wurtzite indium bismuthide by r2SCAN meta-GGA => magnetization M 0.00 μ_B/atom
AuCu3Cs2F11 (P1) by r²SCAN+U => magnetization M 0.06 μ_B/atom
V11MnN6H2 (Pm) by r2SCAN meta-GGA (remark: the magnetic order is undecided) => magnetization M 0.15 μ_B/atom
BiPO4 (bismuth phosphate) (Cmcm) by r2SCAN meta-GGA => magnetization M 0.00 μ_B/atom
CoZnO2 (Pmn21) by r²SCAN+U => magnetization M 0.00 μ_B/atom
Sn3Ta2Hf (C2/m) by r2SCAN meta-GGA => magnetization M 0.00 μ_B/atom
SnCu6Ni (P4/nmm) by r2SCAN meta-GGA => magnetization M 0.00 μ_B/atom
Na2MnN2 (Ibam) by r2SCAN meta-GGA => magnetization M 0.00 μ_B/atom
Ge5OSe4 (P63/mmc) by r²SCAN+rVV10 => magnetization M 0.00 μ_B/atom
PtFeSi2 (Pmc21) by DFT (PBEsol) => magnetization M 0.00 μ_B/atom
MoSnBaO6 (P42/mmc) by r2SCAN meta-GGA => magnetization M 0.00 μ_B/atom
Ge3WN6 (P1) by r2SCAN meta-GGA => magnetization M 0.00 μ_B/atom
BPF6 (P3) by r²SCAN+rVV10 => magnetization M 0.00 μ_B/atom
TaCd2N3 (Cmc21) by B3LYP => magnetization M 0.00 μ_B/atom
Y3CaRb3Te7 (P3m1) by BEEF-vdW => magnetization M 0.00 μ_B/atom
Co7K9O16 (C2) by r²SCAN+U => magnetization M 0.19 μ_B/atom